Computed values

Crystal  System  Method  Remark  Initial-state O 1s core-level shift (CLS) from the mean O binding energy in the defect-free film [eV]  O 1s binding energy shift in the initial-state approximation, relative to the same atom without the defect [eV]
non-crystalline InGaZnO<sub>4</sub>  O atom (bonded to 2 In, 1 Ga and 1 Zn; 3.45 Å from the defect) at an O vacancy (charge 0; the missing O was bonded to 1 In and 3 Zn; nearest metals In at 1.6 Å, Zn at 1.8 Å, Zn at 2.2 Å, Zn at 2.6 Å and In at 3.2 Å)  r²SCAN  not checked against measurements; a learned potential made the glass; with the core hole its sign may differ  -0.28  -0.19